Computed values

Formula & Space group & System & Functional & Remark & Ionisation energy [eV] \\
\hline
WAl6O12(0001) & R-3 & - & r²SCAN & - & 5.25 \\
Sb2TeS2(0001) & R-3m & - & r²SCAN+rVV10 & - & 6.04 \\
Pt2MgBaO6(001) & Pnma & - & r²SCAN & - & 4.39 \\
SnZnN2(112) & P-4m2 & - & r²SCAN & - & 5.55 \\
GeSe2(100) & P2_1/c & - & r²SCAN+rVV10 & - & 6.05 \\
Ba2Si3O6(TeO3)2 & P213 & (100) surface & r²SCAN & - & 6.11 \\
NbAlO3(100) & C2/m & - & r²SCAN & - & 6.52 \\
TbNbO4 & I41/amd & (100) surface & r²SCAN & 4f levels left out & 7.51 \\
SrB2O4(001) & Pbcn & - & r²SCAN & - & 6.18 \\
Sn2SiS4(10-1) & P2_1 & - & r²SCAN+rVV10 & - & 5.40 \\
NaCaMgSbO & Pmmm & (001) surface & r²SCAN+rVV10 & - & 3.89 \\
Ti4Li2O9(100) & P2_1/m & - & r²SCAN & - & 6.97 \\
Mg3ZnInAsSe4 & R3m & (11-20) surface & r²SCAN & - & 5.56 \\
BiLiO2(100) & P2_1/c & - & r²SCAN+rVV10 & - & 5.29 \\
VSi2N4(0001) & P6_3/mmc & - & r²SCAN+rVV10 & - & 5.65 \\
4H-AlN(11-20) & P6_3mc & - & r²SCAN & - & 5.83 \\